First-principles data

Q: What does r²SCAN+rVV10 give for a Cl atom (in ClH2Si; bonded to Si; accepting an H bond from O) of reacted SiH2Cl2 (split into ClH3OSi (with OH from the slab, with no bond to the surface) and Cl (on Al)) on hydroxylated α-Al2O3(0001), with 5.1 terminal OH and 5.1 bridging OH per nm² (coverage 0.73 per nm²) (remark: other products may be lower)?
A: The Cl-Si bond distance is 2.08 Å, the H···A contact length of the accepted hydrogen bond (D = O) is 2.39 Å and the height along the surface normal, measured from the adsorbate-free slab's topmost heavy atom is 2.5 Å.

Q: What does r²SCAN+rVV10 give for a Cl atom (in Cl3Si; bonded to Si; one of 2 alike) of reacted SiCl4 (split into Cl3Si (on C and Si) and Cl (on Si)) on bare 4H-SiC(11-20) (coverage 0.93 per nm²) (remark: other products may be lower)?
A: The Cl-Si bond distance is 2.02 Å and the height along the surface normal, measured from the adsorbate-free slab's topmost heavy atom is 3.3 Å.

Q: What does r²SCAN+rVV10 give for a Cl atom (in Cl3Si; bonded to Si, and to Zn of the surface) of the adsorbed product of the step SiCl3* → SiCl2* + Cl* (earlier: Si2Cl6 dissociates at its bond to SiCl3; SiCl3 = trichlorosilyl) on clean wurtzite ZnO(10-10) (coverage 0.75 per nm²) (remark: the product may have lower forms)?
A: The Cl-Si bond distance is 2.18 Å, the length of the Cl-Zn bond to the substrate is 2.40 Å and the height along the surface normal, measured from the adsorbate-free slab's topmost heavy atom is 2.2 Å.

Task: estimate the r²SCAN+rVV10 result for a Cl atom (in Cl4H3N2Si2; bonded to Si; one of 4 alike) of the adsorbed product of the step N-Si(SiCl3)Cl2* + N2H4 → N-Si(SiCl3)Cl(NHNH2)* + HCl (earlier: Si2Cl6 binds at N-H and loses Cl as HCl; SiCl3 = trichlorosilyl) on β-Si3N4(0001) (6.0 NH2/nm², 6.0 NH/nm²) (coverage 0.67 per nm²) (remark: the product may have lower forms).
Answer: Cl-Si bond distance 2.06 Å and height along the surface normal, measured from the adsorbate-free slab's topmost heavy atom 5.0 Å